Calculated properties

Crystal  Space group  System  Functional  Remark  Density of states within about 0.2 eV of the Fermi energy [states/eV per atom]  Spin polarisation near the Fermi level [%]
Eu₃FeO  Pm-3m  under biaxial strain of -2% in the (110) plane  GGA-PBE  doubtful  2.232  39.43